DFT results

Compound & Space group & System & Method & Volume [Å³ per atom] \\
\hline
RuScAs & P$\bar{6}$2m, hexagonal & - & r²SCAN & 16 \\
As$_{2}$TeS$_{2}$ & C2/c, monoclinic & - & optB86b-vdW & 26 \\
Ir$_{2}$SnO$_{7}$ & C222$_{1}$, orthorhombic & - & r2SCAN+rVV10 & 11 \\
Zn2ScF7 & P-1 & no spin & r²SCAN & 12 \\